Compound  Space group  Case  Theory  Remark  Substitution energy E_sub [eV]
TiZrHf3N5  R3m  B_N center (site 2 of 5), 1/20 substitution  MACE-MPA-0 (machine-learned potential)  -  1.99
Na2PdO3  C2/m  Li substituting for Na (site 2 of 3), 1 in 12  SOGGA  -  -0.96
CdCu2GeS3Te  Cm  P_S center (site 1 of 2), 1/12 substitution  DFT-r2SCAN  -  1.18
PtZrSe2Te2  P3m1  Sb_Se center (next to 3 Zr), 1/8 substitution  r2SCAN+SOC  doubtful: it includes the strain energy of another functional's geometry  2.04
Mn5B2Ge  Fmmm  S_B center, 1/8 substitution  DFT-r2SCAN  -  0.89
WBa2O5  Pnma  Pb_W center, 1/4 substitution  DFT-HSE06  doubtful: it includes the strain energy of another functional's geometry  8.94
Ta5HfC6  P-3m1  W_Hf center, 1/4 substitution  TM  doubtful: it includes the strain energy of another functional's geometry  2.59
GaS  R-3m  Sb_S center, 1/26 substitution  PET-MAD-S 1.6 (machine-learned potential)  doubtful: it includes the strain energy of another functional's geometry  2.43
Mg3YNi8  R3m  Cd substituting for Mg (next to 4 Mg and 12 Ni), 1 in 12  r2SCAN+rVV10  -  0.50
Cu4Ni4Sr3  I-42m  Au_Cu center, 1/12 substitution  optB88-vdW  doubtful: it includes the strain energy of another functional's geometry  -0.92
Pt4S3Te5  P3m1  Se_Te center (site 2 of 5), 1/20 substitution  PET-OMat-S (machine-learned potential)  doubtful: it includes the strain energy of another functional's geometry  0.03
4H(a)-TaSe2  -  Na_Ta center (site 3 of 3), 1/12 substitution  SevenNet-l3i5 (machine-learned potential)  doubtful: it includes the strain energy of another functional's geometry  1.44
HfZr3Sn2N2  P3m1  Ti substituting for Zr (site 1 of 3), 1 in 12  DFT-HSE06  -  0.34
AgHg2AlSe4  I-42m  Zn substituting for Hg, 1 in 8  vdW-DF2  doubtful: it includes the strain energy of another functional's geometry  -1.47
pyrite-type IrO2  -  Ge_O center, 1/32 substitution  MACE-MPA-0 (machine-learned potential)  -  3.72
Ti2HfN  Cmmm  Cr_Ti center, 1/18 substitution  DFT-PBEsol  -  1.20